According to rev-vdW-DF2, the bond scission of adsorbed BH<sub>3</sub> that gives BH<sub>2</sub>* and H* on molybdenum (110) (remark: this method missed its lab check) has an activation barrier from the adsorbed reactant of 0.40 eV and an energy of the transition state relative to the gas-phase reactant of -2.57 eV.
At the r2SCAN+rVV10//rev-vdW-DF2 level, the surface reaction Al(CH<sub>2</sub>CHCH<sub>2</sub>)I<sub>2</sub>_ads → AlI<sub>2</sub>_ads + CH<sub>2</sub>CHCH<sub>2</sub>_ads at the Al/Co-terminated (110) surface of CoAl (remark: the same calculation in rev-vdW-DF2 missed its lab check; an adsorbate has partly split; close to its periodic image, so may depend on the cell's size; only an estimate, as no saddle converged; the slab's lower magnetic state isn't used) shows an activation barrier from the adsorbed reactant of 0.85 eV.
According to RPBE//rev-vdW-DF2, *AlH(CH<sub>3</sub>)I → *AlHI + *CH<sub>3</sub> on the Al-terminated (110) facet of Al<sub>3</sub>Ta (remark: the saddle has no imaginary mode on a rigid slab) has an activation barrier from the adsorbed reactant of 0.87 eV and an energy of the transition state relative to the gas-phase reactant of -0.53 eV.
According to RPBE//rev-vdW-DF2, the reaction RuH<sub>2</sub>(PF<sub>3</sub>)<sub>4</sub>* → RuH(PF<sub>3</sub>)<sub>4</sub>* + H* on Ru/Si-terminated CsCl-type RuSi(110) (remark: the reactant is unbound in this method, so this means little) has an activation barrier from the adsorbed reactant of 0.34 eV.
At the optB88-vdW//rev-vdW-DF2 level, the reaction CH3N(CH2)CH3* → CH3N(CH2)CH2* + H* on Ni(111) (remark: the same calculation in rev-vdW-DF2 missed its lab check) shows an activation barrier from the adsorbed reactant of 0.90 eV.
At the rev-vdW-DF2 level, Al(CH<sub>3</sub>)_ads → Al_ads + CH<sub>3</sub>_ads on Al/Rh-terminated RhAl(110) (remark: this method missed its lab check) shows an activation barrier from the adsorbed reactant of 1.46 eV.
According to RPBE//rev-vdW-DF2, the bond scission of adsorbed C<sub>2</sub>H<sub>2</sub> that gives CHC* and H* on ruthenium (10-15) has an activation barrier from the adsorbed reactant of 0.15 eV and an energy of the transition state relative to the gas-phase reactant of -2.30 eV.
At the rev-vdW-DF2 level, the elementary step CH<sub>2</sub>NH<sub>2</sub>* → CHNH<sub>2</sub>* + H* at the Co/Si-terminated (100) surface of CoSi (remark: this method missed its lab check; the barrier may be too low, as DFT didn't follow the whole path) shows an activation barrier from the adsorbed reactant of 0.99 eV.
At the optB88-vdW//rev-vdW-DF2 level, the reaction Al(CH3CH(CH2)CH3)2(CH3)* → Al(CH3CH(CH2)CH3)(CH3)* + CH3CH(CH2)CH3* on Al-terminated Al3Ti(110) (remark: the same calculation in rev-vdW-DF2 missed its lab check) shows an activation barrier from the adsorbed reactant of 0.29 eV and an energy of the transition state relative to the gas-phase reactant of -0.81 eV.
At the RPBE//rev-vdW-DF2 level, the elementary step *Ti(NH<sub>3</sub>)I<sub>4</sub> → *Ti(NH<sub>2</sub>)(HI)I<sub>3</sub> on the N/Ti-terminated (100) surface of TiN (remark: further bonds break past the saddle; the top lies below the separated reactants or products) shows an activation barrier from the adsorbed reactant of 1.32 eV.
According to RPBE//rev-vdW-DF2, the elementary step AlH(CH<sub>3</sub>)Cl* → AlH(CH<sub>3</sub>)* + Cl* at the Al/Ir-terminated (110) surface of IrAl (remark: a bond is so stretched that an adsorbate may be little more than its pieces) has an activation barrier from the adsorbed reactant of 0.32 eV.
At the optB88-vdW//rev-vdW-DF2 level, bond scission in COH* to give OH* and a carbon adatom on the Si-terminated PtSi(011) facet (axes ordered b < a < c) (remark: the same calculation in rev-vdW-DF2 missed its lab check; the surface itself rearranges) shows an activation barrier from the adsorbed reactant of 1.48 eV.
According to rev-vdW-DF2, Ta(NH<sub>2</sub>)Br<sub>5</sub>* isomerization to Ta(HBr)(NH)Br<sub>4</sub>* on ε-TaN(10-11) (N termination) (remark: this method missed its lab check; the barrier may be far too high, as the path may not begin at the reactant's lowest pose) has an activation barrier from the adsorbed reactant of 2.04 eV.
According to r2SCAN+rVV10//rev-vdW-DF2, the dissociation of adsorbed CH<sub>2</sub>N into adsorbed CH<sub>2</sub> and N on Mo/N-terminated β-Mo<sub>2</sub>N(001) (remark: the same calculation in rev-vdW-DF2 missed its lab check) has an activation barrier from the adsorbed reactant of 1.34 eV.
At the r2SCAN+rVV10//rev-vdW-DF2 level, PF<sub>3</sub>* ⟶ PF<sub>2</sub>* + F* at the Si-terminated (011) facet of IrSi (lattice constants b < a < c) (remark: the same calculation in rev-vdW-DF2 missed its lab check) shows an activation barrier from the adsorbed reactant of 0.43 eV and an energy of the transition state relative to the gas-phase reactant of -1.26 eV.
At the RPBE//rev-vdW-DF2 level, the reaction Mo((CH3)3CN)(N(CH3)2)2* → Mo(N(CH3)2)2* + (CH3)3CN* on Si-terminated tetragonal MoSi2(112) (remark: the barrier may be far too high, as the path may not begin at the reactant's lowest pose) shows an activation barrier from the adsorbed reactant of 1.12 eV.